DFT results

bare (0001) surface of α-Al2O3, ligand transfer O* + COCl2 → O-COCl* + Cl*, which hands Cl to a top Al atom (originally bonded to 3 O), 1.37 nm² supercell
functional: HSE06-D3(BJ)//r²SCAN+rVV10
remark: not checked against measurements; includes a rearrangement of the surface
reaction energy (from the separated reactants to the product): -2.44 eV

step MoF5* + SiH3* → MoF4* + SiH3F* on the Mo/Si-terminated (110) facet of tetragonal MoSi2
functional: optB88-vdW//rev-vdW-DF2
remark: this method puts whole depositions too far uphill
reaction energy (each species adsorbed separately): -0.92 eV

reaction TiCpCl3* + SiH3* → TiCpCl2* + SiH3Cl* on Si-terminated C49-TiSi2(021) (axes a < c < b)
functional: RPBE//rev-vdW-DF2
remark: this method puts whole depositions too far uphill; an adsorbed state has a lower form, perhaps behind a barrier; the surface itself rearranges
reaction energy (each species adsorbed separately): -0.32 eV

*CH3F → *CH3 + *F on Ni2Al3(10-11) (Al-terminated)
functional: RPBE//rev-vdW-DF2
remark: not checked against measurements
reaction energy (each species adsorbed separately): -2.96 eV

amorphous AlN, reaction Al-N + CH3OH → Al-OCH3 + H-N of one molecule with one Al-N bond, at one 1.87 Å bond picked as typical, with the attacked Al bonded to 4 N, and the leaving N to 3 Al at angles of 110° and 114° to the bond
functional: PBE0-D3(BJ) on r²SCAN+rVV10 geometries
remark: the same calculation in r2SCAN+rVV10 missed its lab check on reaction energies; a learned potential made the glass; other bonds change too; the search is unsure in glasses with a metal; the molecule splits at another bond first; the attacked bond doesn't fully break
reaction energy (from the free gas and the empty glass, negative if favourable): 3.64 eV

bond scission of adsorbed CHCHCHCHCCH that gives CHCCHCHCCH* and H* on tungsten (110)
functional: optB88-vdW//rev-vdW-DF2
remark: not checked against measurements
reaction energy (each species adsorbed separately): -1.13 eV

the reaction C6H6* → cyclo[CCHCHCHCHCH]* + H* on Si/Ti-terminated Ti5Si3(0001)
functional: RPBE//rev-vdW-DF2
remark: not checked against measurements; the program warned about an electronic state
reaction energy (each species adsorbed separately): -0.62 eV

Si3H8* → SiH3SiHSiH3* + H* on Ni/Si-terminated NiSi(111) with 8.6 preadsorbed CO per nm², supercell area of 1.16 nm²
functional: r²SCAN+rVV10//rev-vdW-DF2
remark: not checked against measurements; the surface itself rearranges; the layer rearranges into a higher form than its reference, and a lower one may exist
reaction energy (each species adsorbed separately): 0.49 eV

H-terminated Ge(110) (one H per surface Ge atom), etch step (*Ge)(*GeH)2GeH + H(g) → Ge-H-Ge, with the radical bridging the two atoms whose bond has parted (H• breaking the Ge-Ge chain bond), cell area 1.36 nm²
functional: HSE06-D3(BJ)//r²SCAN+rVV10
remark: not checked against measurements; the product isn't quite the equation's
reaction energy (from the separated reactants to the product, at the best site found): -0.58 eV

reaction Rh(hfac)(CO)2* + O* → Rh(CO)2* + CF3C(O)2CHC(CF3)O* on Rh(100), hfac: hexafluoroacetylacetonate
functional: r²SCAN+rVV10//rev-vdW-DF2
remark: this method puts whole depositions too far uphill
reaction energy (each species adsorbed separately): 0.89 eV

SiCHCH2* → CH2CH* + Si*, Al/Cu-terminated θ-CuAl2(101)
functional: optB88-vdW//rev-vdW-DF2
remark: not checked against measurements
reaction energy (each species adsorbed separately): -0.15 eV

surface reaction SiF3CH3* → SiF2CH3* + F* over ZrSi2(021), Si-terminated, axes c < a < b
functional: RPBE//rev-vdW-DF2
remark: not checked against measurements
reaction energy (each species adsorbed separately): -0.27 eV

ALD surface step CH3CH2OH* + Cl* → CH3CH2O* + HCl* on Ru(0001) with 5.9 nm⁻² of preadsorbed Cl, supercell area of 1.02 nm²
functional: RPBE//rev-vdW-DF2
remark: not checked against measurements
reaction energy (each species adsorbed separately): 1.26 eV

surface reaction SiICH3_ads → CH3_ads + SiI_ads on Mo5Si3(110), Si termination
functional: rev-vdW-DF2
remark: not checked against measurements
reaction energy (each species adsorbed separately): 0.27 eV

reaction Al(CH3CH(CH2)CH3)3Cl* → Al(CH3CH(CH2)CH3)2Cl* + CH3CH(CH2)CH3* on Al/Cu-terminated η2-CuAl(001) (axes b < c < a)
functional: optB88-vdW//rev-vdW-DF2
remark: this method puts whole depositions too far uphill
reaction energy (each species adsorbed separately): -0.82 eV

the reaction N2H4* → 2 NH2* on Ir(111) precovered with 3.1 acac per nm², 1.61 nm² cell, acac: acetylacetonate
functional: rev-vdW-DF2
remark: not checked against measurements; the layer rearranges into a higher form than its reference, and a lower one may exist; the layer rearranges into a lower form than its reference; the layer has a lower arrangement that the search missed; the search may have missed a lower arrangement of the layer
reaction energy (each species adsorbed separately): 0.24 eV

RuAl(110) with 1.0 F per nm² on its terrace, etch step *RuF3 + *F → RuF4(g) (the Ru is an adatom, and takes F from the terrace), 1.00 nm² supercell
functional: RPBE//r²SCAN+rVV10
remark: not checked against measurements; its electronic state is in doubt; r2SCAN+rVV10's magnetism here may be an artefact; the open-shell product is less sure
reaction energy (to the separated products): 4.12 eV
desorption energy of the gaseous product: 3.20 eV
desorption energy of the gaseous product (from its lowest adsorbed form found): 3.49 eV

otherwise clean InN(10-10), reaction In(CH3)3(g) + NH2* → NH(In(CH3)2)* + CH4(g) (exchange with a surface group; the two bonds swap partners) at a surface In atom, a neighbouring N bears H, 1.61 nm² cell
functional: rev-vdW-DF2//r²SCAN+rVV10
remark: not checked against measurements; other bonds change too; the surface rearranged as it relaxed
reaction energy (from the separated reactants to the separated products): -1.60 eV
reaction energy (from the separated reactants to the adsorbed products, before desorption): -1.79 eV
desorption energy of the gaseous product: 0.18 eV

amorphous Si2N2O with 1.7 NH2, 3.4 OH and 3.4 NH per nm², etch step (*O)Si(OH)3 + H2O(g) → *OH + Si(OH)4(g) (H2O breaking the last Si-O back bond; once the site has reacted with 2 H2O), at the Si that starts bonded to O at 1.62, O at 1.62, O at 1.63 and O at 1.63 Å, whose 1.62 Å bond breaks, 1.18 nm² cell
functional: rev-vdW-DF2//r²SCAN+rVV10
remark: not checked against measurements; its edge-sharing tetrahedra may be unusually reactive; one patch of a glass that a learned potential made; one site of one small amorphous model; the surface is metastable, as it has a lower form
reaction energy (from the separated reactants to the separated products): 0.84 eV
reaction energy (from the separated reactants to the adsorbed products, before desorption): -0.16 eV
desorption energy of the gaseous product: 1.00 eV

the reaction Me-amd* + CH3CH2OH* → HMe-amd* + CH3CH2O* on Co(0001), HMe-amd: N,N'-dimethylacetamidine, Me-amd: N,N'-dimethylacetamidinate
functional: RPBE//rev-vdW-DF2
remark: not checked against measurements
reaction energy (each species adsorbed separately): -0.02 eV

hydroxylated α-cristobalite SiO2(101) (single silanols, 4.9 OH/nm²), reaction Zr-O-H* + SiH3(NiPr2) → Zr-O-SiH3* + HNiPr2 (next cycle's ligand exchange; following O-H* + ZrCl4 → O-ZrCl3* + HCl and then O-ZrCl3* + H2O → O-ZrCl2(OH)* + HCl and then O-ZrCl2(OH)* + H2O → O-ZrCl(OH)2* + HCl and then O-ZrCl(OH)2* + H2O → O-Zr(OH)3* + HCl; the grafted Zr is bonded to one O and one OH of the surface), cell area 1.63 nm²
functional: RPBE//r²SCAN+rVV10
remark: not checked against measurements; the by-product is still bonded
reaction energy (from the separated reactants to the adsorbed products, before desorption): -0.14 eV
desorption energy of the gaseous product: -0.53 eV

dissociation of adsorbed N2O into adsorbed NO and N on (CH3)3CN-precovered Mo(110) (2.9 (CH3)3CN per nm²), supercell area of 1.75 nm²
functional: RPBE//rev-vdW-DF2
remark: not checked against measurements; an adsorbed state may be short-lived; it may split as it lands
reaction energy (each species adsorbed separately): -2.33 eV

dissociation of adsorbed Zr(CH3)F3 into adsorbed ZrF3 and CH3 on the Al-terminated (110) surface of D0₂₃ ZrAl3
functional: RPBE//rev-vdW-DF2
remark: this method puts whole depositions too far uphill
reaction energy (each species adsorbed separately): 0.27 eV

(10-10) surface of fluorinated wurtzite-type ZnO, 11.9 F atoms/nm², ligand transfer F* + CH3COCl → Cl* + CH3COF, which hands Cl to a top Zn atom (originally bonded to 4 F and 1 O), 1.34 nm² supercell
functional: HSE06-D3(BJ)//r²SCAN+rVV10
remark: not checked against measurements; the surface is metastable, as it has a lower form
reaction energy (from the separated reactants to the separated products): -0.81 eV
reaction energy (from the separated reactants to the adsorbed products, before desorption): -1.07 eV
desorption energy of the gaseous product: 0.27 eV